Calculated properties

Q: What does r²SCAN give for rhombohedral WTeO6 (R-3, No. 148)?
A: The calculated density is 6.98 g cm⁻³, the decomposition energy (negative if stable) is 19 meV per atom and the cohesive energy E_c is 5.00 eV atom⁻¹.

Task: estimate the r²SCAN result for hexagonal Nb2GaLiO4 (P63/mmc, No. 194).
Answer: calculated density 6.24 g cm⁻³, decomposition energy (negative if stable) 43 meV per atom, cohesive energy E_c 5.90 eV atom⁻¹ and N(E_F) 0.09 per eV per atom